[r2SCAN+U+rVV10] CsCrSn2Br8 (space group P-1, #2): hole mass (at 21° from c) = 1.1 m_e, hole mass (at 18° from a) = 3.2 m_e, hole mass (at 13° from the normal to the ac plane) = 9.8 m_e
[r2SCAN] Li2LaAlH8 (space group P-1, #2): hole mass (at 21° from [11−1]) = 0.52 m_e, hole mass (at 19° from [1−10]) = 0.79 m_e, hole mass (at 16° from c) = 2.0 m_e
[r2SCAN] Y4C2SeS (space group P-6m2): hole mass (in the ab plane) = 0.50 m_e, hole mass (along c) = 0.45 m_e
[r2SCAN] Na2LiZnCl5 (space group Cmc21): hole mass (along a) = 1.0 m_e